Computed values

At the r²SCAN level, Al-site Sc at the [001] symmetric tilt Σ5 (210) boundary in the L1₂ intermetallic Al₃Sc (aluminum site, 3.9 Å from the GB plane, single antisite in a boundary cell of 1.12 nm²) (remark: not checked against measurements) shows a ΔE_seg from a substitutional site in bulk Al₃Sc (negative = attractive) of -0.32 eV.